1. Ru(0001) (clean surface), Cl atom (bonded to Si) of intact adsorbed SiMeCl3, coverage 0.99 per nm²: r2SCAN on r2SCAN+rVV10 geometries (remark: at best metastable, as a reacted form is lower) Bader charge of Cl (ground state) -0.74 e
2. 4H-SiC (P63mc), Be–Be complex (Be_Si–Be_Si), 4H polytype, charge -1, spin 1/2, on the hexagonal site of Si and the hexagonal site of Si, about C1 symmetry, nucleus: C with 4 Si at 1.88 to 1.93 Å, 2.96 Å from the atom with the most spin: r2SCAN on HSE06 geometries net spin on the atom (in its Voronoi cell) 0.066 electrons
3. a single W adatom on Cu(100) with Co in a quarter of its top layer: DFT-PBEsol (remark: a lower site may have been missed; the adatom is metastable, as it's lower once it enters or rearranges the surface; functionals disagree on its spin; the added element's arrangement is assumed) distance to the nearest Co atom (at its lowest site) 2.09 Å, height above the clean surface's outermost atom (at its lowest site) 1.44 Å, Bader charge (at its lowest site) 0.37 e, magnitude of its Hirshfeld spin moment (at its lowest site) 0.55 μB
4. zinc-blende GaAs (F-43m), Sn–vacancy complex (Sn_Ga–V_As), charge +1, spin 1/2, about Cs symmetry, nucleus: As with 4 Ga at 2.44 to 2.48 Å, 2.48 Å from the atom with the most spin, mean of 2 alike: PBEsol on HSE06 geometries (remark: this charge is never the stable one) net spin on the atom (in its Voronoi cell) 0.054 electrons
5. bilayer of WSiGeN4 (N-Ge-N-W-N-Si-N from the bottom) on MoSi2N4 in AbBcBbA BaAcAaB stacking, sites lettered from the bottom, anions in capitals, strained to a common lattice: HSE06-D3(BJ) on r2SCAN+rVV10 geometries (remark: not checked against measurements) electrostatic potential step (vacuum above minus below) 631.8 mV
6. Zn at the Σ5 (001) twist grain boundary in bcc Mo, substituting for Mo, 1.01 solute atoms per nm²: LAK + Landauer transport (remark: the same calculation in r2SCAN missed its lab check on pure metals' clean boundaries; may not be converged) specific resistance added to the clean boundary's 0.040 fΩ m², specific resistance 1.22 fΩ m², mean electron reflection probability 59.4 %, Landauer conductance per area 0.4853 ×10¹⁵ S/m²
7. Au at an Ni site in a-Ni60Nb40, mean over sites: RPBE on r2SCAN geometries (remark: not checked against measurements; a learned potential made the glass; only 2 sites gave a value) substitution energy (against bulk Au and bulk Ni) 0.68 eV
8. polar orthorhombic (Pca21) Hf0.5Zr0.5O2 with Ce on 12.5% of the cation sites, (111) film at -2% biaxial strain, one quasi-random Hf14Zr14Ce4O64 cell, uniform polarization reversal through the tetragonal structure: DFT-PBEsol (remark: the same calculation in r2SCAN+rVV10 missed its lab check; real films switch at far lower fields) intrinsic coercive field from the path's steepest slope (forward) 6.3 MV/cm, intrinsic coercive field from the path's steepest slope (backward) 6.8 MV/cm